First-principles data

formula  system  theory  result
[Zn(NH₂OH)₃(H₂O)₃]²⁺ in aqueous solution  octahedral, singlet, ligand bound by 1 O on N and 2 amine N, protonated at O on N ×2 and amine N; ligand, in any protonation state: hydroxylamine  ωB97M-V/SMD//B3LYP-D4 with no outer waters  HOMO energy -10.291 eV; LUMO energy (may be a diffuse state) 0.486 eV; continuum solvation energy -871.0 kJ/mol; dipole moment (about the center of mass) 10.69 D
aqueous [VO2(C2H4O2)2(H2O)2]⁺  distorted octahedral, singlet, ligand bound by 2 carboxyl O, protonated at carboxyl O ×2; ligand, in any protonation state: acetate  ωB97M-V/SMD//B3LYP-D4 with no outer waters  HOMO energy -10.938 eV; LUMO energy (may be a diffuse state) -0.639 eV; continuum solvation energy -306.9 kJ/mol; dipole moment (about the center of mass) 7.77 D
[Hg(CH₂N₅)₂(H₂O)₂] dissolved in water  distorted seesaw, singlet, ligand bound by 2 ring N; ligand, in any protonation state: 5-aminotetrazolate  ωB97M-V/SMD//B3LYP-D4 with no outer waters  HOMO energy -9.081 eV; LUMO energy (may be a diffuse state) 0.645 eV; continuum solvation energy -166.4 kJ/mol; dipole moment 3.93 D
aqueous [Si(C3H2O4)2(OH)2]²⁻  octahedral, singlet, ligand bound by 4 carboxyl O; ligand, in any protonation state: malonate  ωB97M-V/SMD//B3LYP-D4 with no outer waters  HOMO energy -9.946 eV; LUMO energy (may be a diffuse state) 0.878 eV; continuum solvation energy -730.1 kJ/mol; dipole moment (about the center of mass) 5.93 D
[Mg(C₅H₇O₂)(OH)(H₂O)₃] dissolved in water  octahedral, singlet, ligand bound by 2 carbonyl O; ligand, in any protonation state: acetylacetonate  ωB97M-V/SMD//B3LYP-D4 with no outer waters  HOMO energy -8.549 eV; LUMO energy (may be a diffuse state) 0.608 eV; continuum solvation energy -150.4 kJ/mol; dipole moment 8.58 D
[Fe(C₃H₄N₂)₃(H₂O)₃]³⁺(aq)  octahedral, sextet, ligand bound by 3 ring N, protonated at ring N ×3; ligand, in any protonation state: imidazole  ωB97M-V/SMD//B3LYP-D4 with no outer waters  HOMO energy -9.600 eV; LUMO energy (may be a diffuse state) -2.065 eV; continuum solvation energy -1495.0 kJ/mol; dipole moment (about the center of mass) 11.46 D
[Ru(C₆H₅O₇)(OH)(H₂O)₂] dissolved in water  octahedral, triplet, ligand bound by 1 alcohol O and 2 carboxyl O, protonated at carboxyl O; ligand, in any protonation state: citrate  ωB97M-V/SMD//B3LYP-D4 with no outer waters  HOMO energy -9.816 eV; LUMO energy (may be a diffuse state) -1.626 eV; continuum solvation energy -208.6 kJ/mol; dipole moment 13.74 D
aqueous [Mo(C2H6O7P2)(H2O)4]⁺  octahedral, quartet, ligand bound by 2 phosphoryl O, protonated at alcohol O and phosphoryl O ×2; ligand, in any protonation state: 1-hydroxyethane-1,1-diphosphonate  ωB97M-V/SMD//B3LYP-D4 with no outer waters  HOMO energy -8.845 eV; LUMO energy (may be a diffuse state) 0.464 eV; continuum solvation energy -438.5 kJ/mol; dipole moment (about the center of mass) 22.87 D
aqueous [Ir(C2H4NO2)(H2O)4]²⁺  octahedral, singlet, ligand bound by 1 amine N and 1 carboxyl O; ligand, in any protonation state: glycinate  ωB97M-V/SMD//B3LYP-D4 with no outer waters  HOMO energy -9.904 eV; LUMO energy (may be a diffuse state) 0.329 eV; continuum solvation energy -1042.2 kJ/mol; dipole moment (about the center of mass) 18.18 D
[Ru(C₃H₄N₂)₂(OH)(H₂O)₃]²⁺ in aqueous solution  octahedral, doublet, ligand bound by 2 ring N, protonated at ring N ×2; ligand, in any protonation state: pyrazole  ωB97M-V/SMD//B3LYP-D4 with no outer waters  HOMO energy -9.255 eV; LUMO energy (may be a diffuse state) -0.966 eV; continuum solvation energy -809.9 kJ/mol; dipole moment (about the center of mass) 10.86 D
[WOF₅(OH)]³⁻ dissolved in water  pentagonal bipyramidal, doublet  ωB97M-V/SMD//B3LYP-D4 with no outer waters  HOMO energy -5.699 eV; LUMO energy (may be a diffuse state) 1.231 eV; continuum solvation energy -1889.3 kJ/mol; dipole moment (about the center of mass) 2.60 D
[La(H₃SiO₄)₂(H₂O)₆]+ in water  square antiprismatic, singlet, ligand bound by 2 O, protonated at O ×6; ligand, in any protonation state: silicate  ωB97M-V/SMD//B3LYP-D4 with no outer waters  HOMO energy -10.382 eV; LUMO energy (may be a diffuse state) 0.297 eV; continuum solvation energy -497.0 kJ/mol; dipole moment (about the center of mass) 23.32 D